Calculated properties

orthorhombic ScNiSi₃ [Cmmm, #65] was studied in r2SCAN, where its E_f equals -0.6 eV/atom.

rhombohedral Ta₂V₃Ga [R3̄m, #166] was studied in r2SCAN, where its E_f equals -0.2 eV/atom.

Within r2SCAN+rVV10, tetragonal Hf₂GeSiTe₂ [P4̄m2, #115] is found to have a magnetic moment of 0.0 μB per atom.

Within r2SCAN with independent particles and HSE06's gap, orthorhombic potassium cadmium fluoride is found to have a high-frequency dielectric constant ε∞ in the independent-particle approximation of 2.19, a reciprocal dispersive power of 72.6, a polarization-dependent absorption edge shift of 0.01 eV and an abs. coeff. (589 nm) of 0.00 per μm.